DFT results

Cu2 Se2 Sn1 Te1 (#44) by DFT-PBEsol => formation energy per atom -0.2 eV/atom
Cu3 Mn1 (#221) by revTPSS (remark: not the ground state) => formation energy per atom 0.1 eV/atom
Mg1 Pb2 S1 Sn1 Te3 (#6) by DFT-PBEsol => formation energy per atom -0.5 eV/atom
Cu6 Nb1 Ti5 (#71) by DFT-PBEsol => formation energy per atom -0.1 eV/atom
ScRh (P4/mmm) by BLYP => formation energy per atom -1.1 eV/atom; vs lab value: ScRh (phase not stated): formation enthalpy = -0.979 eV/atom (298 K, high temperature calorimetry)
BaMg2Cd3 (P4/mmm) by hybrid DFT (HSE06) => formation energy per atom -0.2 eV/atom
Ge2 Hg2 P1 Sb3 (#5) by DFT (r2SCAN) => formation energy per atom 0.1 eV/atom
Cl6 Ga1 Pd1 (#2) by DFT (r2SCAN) => formation energy per atom -0.8 eV/atom
Co2 Ni1 Sc4 Zn1 (#166) by DFT-PBEsol => formation energy per atom -0.4 eV/atom
Se1 Si1 W1 (#129) by DFT (LDA) (remark: doubtful: it includes the strain energy of another functional's geometry) => formation energy per atom -0.2 eV/atom
As1 Sn1 Te3 (#11) by hybrid DFT (HSE06) (remark: doubtful: it includes the strain energy of another functional's geometry) => formation energy per atom -0.1 eV/atom
Cu2 Fe1 Ni1 (#119) by MACE-MPA-0 (machine-learned potential) => formation energy per atom 0.0 eV/atom